DFT results

HSE06 run on tetragonal InGa2AlSb4 (indium gallium aluminum antimonide) (space group P-42m), -1% (001) biaxial strain finished: cell length a = 6.182 Å, c = 6.314 Å, density ρ = 5.288 g/cm3, average nearest-neighbor distance = 2.681 Å, d_min(Ga–first shell) = 2.665 Å, d_max from Ga to its first coordination shell = 2.665 Å
MACE-MPA-0 (machine-learned potential) run on triclinic MgGa2SeSTe2 (space group P1) finished: volume per atom = 29.1 Å3/atom
optB88-vdW run on AuInGe (space group F-43m) finished: volume per atom = 23.7 Å3/atom
r²SCAN run on CdGa2Te2Se2 (space group C2) finished: volume per atom = 29.5 Å3/atom
LDA run on C2BrNO (space group P-1), at 1.5 GPa finished: volume per atom = 15.2 Å3/atom
r2SCAN+D3(BJ)-ATM run on trigonal MgIr2Sn2 intermetallic (space group P-3m1) finished: electronic density of states near the Fermi level (within about 0.2 eV) = 0.371 states/eV per atom
HSE06 run on tetragonal RuIn2 intermetallic (space group P4/mmm) finished: E_f = -0.20 eV atom⁻¹
r²SCAN run on orthorhombic BaAgInSn2 intermetallic (space group Imm2) finished: E_f = -0.47 eV atom⁻¹